Formula & Space group & System & Method & Remark & Result \\
\hline
Mo2S3Se & - & sheet & HSE06@PBE & doubtful & IP 6.10 eV \\
SnSiO4 & I-4 & - & r2SCAN meta-GGA & doubtful & m_h* (harmonic average over directions) 4.536 m₀ \\
MgCd2Zn2S5 & R3m & - & WC & - & volume per atom 22.4 Å3/atom \\
HfSi3O8 & P2/m & - & DFT (PBE) & - & m_h* (harmonic average over directions) 1.659 m₀ \\